{"compound": "monoclinic (P21/c) HfO2", "system": "clamped to the polar phase's (101) plane at 0% biaxial strain, in its own lowest orientation", "method": "r2SCAN", "remark": "not checked against measurements; the monoclinic phase is strongly distorted", "energy referenced to the polar Pca21 film [meV per formula unit]": 42.4}
{"compound": "Hf₀.₅Zr₀.₅O₂ in the orthorhombic Pbcn structure with 3.12% Al and 3.12% Ta substitution on the cation sublattice", "system": "no applied stress, one SQS realization with cell contents Hf₁₅Zr₁₅AlTaO₆₄", "method": "PBEsol", "remark": "not checked against measurements", "energy referenced to the polar Pca21 structure [meV per formula unit]": 60.9}
{"compound": "Zn/Hf co-substituted wurtzite GaN with cation-site fractions of 4.17% Zn and 4.17% Hf", "system": "no applied stress, one SQS realization with cell contents Ga₄₄Zn₂Hf₂N₄₈", "method": "LDA", "remark": "the same calculation in HSE06 missed its lab check", "calculated bandgap energy (counting any defect levels) [eV]": 1.97}
{"compound": "wurtzite GaN", "space_group": "P6₃mc", "system": "interstitial Pt (Ptᵢ)", "method": "HSE06", "remark": "a lower state may be missing; a further charge may be stable; a charge may not be stable; this method missed its lab check", "maximum stable charge state [e]": 4}
{"compound": "MoO(C₂H₄)F₃(a) → MoOF₃(a) + C₂H₄(a) on the molybdenum (110) surface", "method": "harmonic transition-state theory on rev-vdW-DF2", "remark": "this method missed its lab check on barriers", "log10 k_fwd (s⁻¹) at 200 °C": 10.6, "log10 k_fwd (s⁻¹) at 300 °C": 10.9, "log10 k_fwd (s⁻¹) at 400 °C": 11.2, "log10 kb (s⁻¹ per site, unit coverages) at 300 °C": 6.2}
{"compound": "InGaZnO₄ in the amorphous phase", "system": "In atom (neighbours O at 2.03, 2.13, 2.18 and 2.20 Å; nearest metal Zn at 3.03 Å; 1.82 Å from the defect) with the most spin in its sphere at an O vacancy (charge +1; the missing O was bonded to 2 In, 1 Ga and 1 Zn; nearest metals In at 1.8 Å, In at 2.1 Å, Ga at 2.1 Å, Zn at 2.7 Å and In at 3.1 Å)", "method": "r2SCAN", "remark": "not checked against measurements; a learned potential made the glass; this method's Ga and In couplings were 30 to 70% too small in two measured radicals; the isotropic part lacks core polarization", "¹¹⁵In Fermi contact hyperfine coupling [MHz]": 2459, "principal value of A(¹¹⁵In) with the smallest magnitude [MHz]": 2387, "¹¹⁵In A-tensor principal value (middle by absolute value) [MHz]": 2391, "¹¹⁵In A-tensor principal value (largest by absolute value) [MHz]": 2598}
{"compound": "adatom on Ru(0001)", "system": "reaction RuCl2(PMe3)* → RuCl2(PMe3)(g) at the added Ru atom (originally bonded to 3 Ru), A = 1.57 nm² per surface cell", "method": "RPBE//r2SCAN+rVV10", "remark": "not checked against measurements; a state may be metastable; another spin state is close in energy; its electronic state is in doubt", "E_des(etch product) [eV]": 2.13}
{"compound": "bare Ir(111)", "system": "surface Ir atom (bonded to 9 Ir, and to Mo of the adsorbate; level with the adsorbate-free surface's top heavy atom) beside intact adsorbed MoOCl4, coverage 0.98 per nm²", "method": "r2SCAN+rVV10", "remark": "partly dissociated, with a bond stretched by over 18%; at best metastable, as a reacted form is lower", "minimum Ir–Ir bond length [Å]": 2.69, "maximum bond distance r_max(Ir–Ir) [Å]": 2.83, "surface–adsorbate Ir–Mo bond length [Å]": 2.49}
{"compound": "splitting of a free IrF₃(OH) molecule into neutral IrF₂(OH) and F fragments", "method": "B2GP-PLYP-D3(BJ)//ωB97X-D3(BJ)", "remark": "not checked against measurements", "bond dissociation energy (BDE) at 0 K [eV]": 3.69}
{"compound": "nitrided SiO2 on Si(001)", "system": "Si dangling bond (backed by three Si, a model of the Pb1 centre) near the interface, 0.6 Å into the Si from interface 2", "method": "HSE06", "remark": "one site in one model; this method failed its lab check", "energy level above the valence band of silicon for a vertical change of charge state from 0 to -1 [eV]": 1.27, "reorganisation energy released in charge state -1 after vertical charge transition from 0 [eV]": 0.39, "energy level above the valence band of silicon for a vertical change of charge state from -1 to 0 [eV]": 0.37, "reorganisation energy released in charge state 0 after vertical charge transition from -1 [eV]": 0.51, "ΔQ (0/-1) [amu^½ Å]": 3.0}
{"compound": "thermally driven atomic layer deposition of RhSi on RhSi(011) (MnP prototype, b < a < c, Si termination) with the Rh(CH₂CHCH₂)₃ half-cycle followed by the SiH₃CH₃ half-cycle", "system": "doses: 10 Pa for 2 s then 100 Pa for 10 s, with 5 s purges", "method": "a mean-field microkinetic model on RPBE//rev-vdW-DF2 (worse than guessing on published processes)", "remark": "this model missed its lab check; growth from the precursor alone may be false; the precursor already loosens a ligand as it lands; the model has no sink for the precursor's carbon, so any that stays limits growth; unlimited, CVD-like growth from an endless supply of gas, with solid C favoured", "net Rh atom uptake per ALD cycle at 400 °C [atoms/nm²]": 0.54, "net Si atom uptake per ALD cycle at 400 °C [atoms/nm²]": 0.71}
{"compound": "wz-Al₀.₆₇Sc₀.₃₃N with a cation-site B concentration of 8.33%", "system": "(0001) layer biaxially strained by +1%, one quasi-random Al₂₈Sc₁₆B₄N₄₈ structure, one polar domain", "method": "r2SCAN+rVV10", "remark": "not checked against measurements", "elastic stiffness C11 [GPa]": 295, "elastic stiffness C12 [GPa]": 145, "elastic stiffness C13 [GPa]": 124, "elastic stiffness C33 [GPa]": 181, "elastic stiffness C44 [GPa]": 106}
{"compound": "OH on an outer site of N in free-standing monolayer MoSi2N4", "method": "HSE06", "remark": "such values missed their lab check", "(+/0) CTL above the VBM [eV]": -0.02, "donor ionization energy (+/0) [eV]": 2.31, "defect level ε(+1/0) with respect to the vacuum level [eV]": -5.82}
{"compound": "Si(001)-2×1 with H background coverage around the reaction site and one Sb atom just beneath that site", "system": "reaction SiHCl3(g) → SiHCl2* + Cl* (dissociative adsorption) at the two atoms of one dimer (bare Si and bare Si), lateral cell area of 2.36 nm²", "method": "RPBE//r2SCAN+rVV10", "remark": "not checked against measurements", "binding energy before reaction (negative if bound) [eV]": 0.26, "reaction energy with the separated reactants as the zero of energy, to the product [eV]": -0.70}
{"compound": "Gd in place of Hf at the head-to-tail 90° domain wall on (011) in polar orthorhombic (Pca21) HfO2", "system": "a twin that exchanges b and c, by the operation (a,c,b), charge -1, defect at (0.5, 0.5, 0) of the non-polar parent's cell, one defect per 74 Å² of wall", "method": "r2SCAN+rVV10", "remark": "not checked against measurements; the two domains differ here, though by symmetry they shouldn't; the periodic cell distorts the wall's potential step; the wall slides freely from some places; uncorrected for its images' field, which can attract the wall", "defect–wall interaction energy, with attraction counted as positive [eV]": 0.194}
{"compound": "N on S's site beside a vacancy of S across the layer in free-standing monolayer 2H-MoS2", "method": "HSE06", "remark": "such values missed their lab check", "(+/0) CTL above the VBM [eV]": 0.73, "donor ionization energy (+/0) [eV]": 1.49, "defect level ε(+1/0) with respect to the vacuum level [eV]": -5.64, "acceptor ionization energy (0/-) [eV]": 1.62, "(0/-) CTL below the CBM [eV]": 0.60, "defect level ε(0/-1) with respect to the vacuum level [eV]": -4.75}
{"compound": "amorphous In-Zn oxide (In:Zn = 1:3)", "system": "O atom (of a hydroxyl; neighbours Zn at 1.93 Å (which has 4 O), Zn at 2.06 Å (3 O), In at 2.34 Å (6 O); H at 0.983 Å; 0.98 Å from the defect) at interstitial H (charge -1; as a hydroxyl; nearest metals Zn at 2.2 Å, Zn at 2.4 Å, Zn at 2.4 Å, In at 2.6 Å and Zn at 2.7 Å)", "method": "HSE06 ΔSCF on r2SCAN geometries", "remark": "a learned potential made the glass; it may ionize in a larger cell; metals trap two of the electrons, and in HSE06 such forms are almost never as stable as charge +1; includes a lasting rearrangement of the glass; without the cell's charged background, about 0.2 eV higher per unit of positive charge", "O 1s BE shift vs. mean O BE of the defect-free film [eV]": 1.68}
{"compound": "clean NiAl(110)", "system": "C atom (bonded to 3 H and N; one of 8 alike) of intact adsorbed Hf(NMe2)4, adsorbed at a surface density of 1.08 × 10¹⁴ per cm²", "method": "r2SCAN on r2SCAN+rVV10 geometries", "C Bader charge (ground state) [e]": 0.28, "Q_Bader of C (final state, incl. core-hole charge) [e]": -0.80, "screening electrons gained by the adsorbate with the core hole (Bader count, which overstates charge transfer)": 0.46, "max–min spread in initial-state C 1s chemical shifts among like atoms [eV]": 0.42}
{"compound": "GaAs(110) with adsorbed OH (one per top Ga) and H (one per top As)", "system": "reaction O-H* + SiMe3(NMe2) → O-SiMe3* + HNMe2 (first ligand exchange), lateral cell area of 1.35 nm²", "method": "r2SCAN+rVV10", "remark": "not checked against measurements", "binding energy before reaction (negative if bound) [eV]": -0.75, "energy of reaction between isolated reactants and isolated products [eV]": -0.99, "energy change from separated reactants to products still adsorbed on the surface [eV]": -1.43, "product desorption energy [eV]": 0.44}
{"compound": "the reaction cyclo[CH(SiI3)CHCHCHCH]* → cyclo[CH(SiI2)CHCHCHCH]* + I* on Ru/Si-terminated CsCl-type RuSi(110)", "method": "optB88-vdW//rev-vdW-DF2", "remark": "not checked against measurements", "energy change of the surface reaction, each species adsorbed on its own [eV]": -1.86}
{"compound": "ligand-exchange pathway from MoF₆ + Zn(C₂H₅)₂ to Mo(C₂H₅)F₅ + Zn(C₂H₅)F in the gas phase", "method": "transition-state theory with Eckart tunneling on r2SCAN-D4//ωB97X-D3(BJ)", "remark": "not checked against measurements", "log₁₀[k∞(100 °C)/(cm³ molec⁻¹ s⁻¹)]": -18.5, "log₁₀[k∞(200 °C)/(cm³ molec⁻¹ s⁻¹)]": -17.8, "log₁₀[k∞(300 °C)/(cm³ molec⁻¹ s⁻¹)]": -17.4, "log₁₀[k∞(400 °C)/(cm³ molec⁻¹ s⁻¹)]": -17.0}
{"compound": "free-standing (101) slab of polar orthorhombic (Pca21) ZrO₂ with 8 cation layers", "system": "polarization along c, 1 NH₂⁻ adsorbed on the positive surface and 1 H⁺ on the negative surface per 37 Å² cell", "method": "HSE06 on r2SCAN+rVV10 geometries", "remark": "not checked against measurements; sensitive to the arrangement of H", "E_vac at the face with positive polarisation charge referenced to E_vac at the face with negative polarisation charge [eV]": 0.25, "ionization potential change ΔI compared with the bare slab (bulk valence band top to vacuum level, both faces averaged) [eV]": -0.57}
{"compound": "Zr₃O", "space_group": "R3̄c", "system": "structure optimized with r2SCAN", "method": "r2SCAN+SOC + Boltzmann transport with a constant mean free path", "remark": "the same calculation in r2SCAN missed its lab check; a component's sign depends on the scattering that is assumed; so anisotropic that a polycrystal's value can lie far from the mean", "ordinary low-field Hall coefficient RH for B ∥ a at 295 K (negative for electrons) [×10⁻¹⁰ m³/C]": -6.67, "ordinary weak-field Hall coefficient at 295 K with the field along the c axis (negative for electron-like carriers) [×10⁻¹⁰ m³/C]": -1.84, "ordinary ⟨RH⟩ (295 K, B → 0, orientation average) [×10⁻¹⁰ m³/C]": -5.06}
{"compound": "cubic Y₂O₃", "system": "F–N complex (F_O–N_O), lowest formation energy configuration for each q", "method": "HSE06", "remark": "the supercell may bias an open shell's anisotropy; not checked against measurements", "P_min (q = +1, EF at VBM), lowest principal value of the elastic dipole tensor Pij (P > 0 for expansion) [eV]": 2.2, "middle eigenvalue of the elastic dipole tensor, charge state +1, EF at the valence band maximum (positive for lattice expansion) [eV]": 3.8, "largest principal value of the elastic dipole tensor in charge state +1 with the Fermi level at the VBM (positive for lattice expansion) [eV]": 5.7}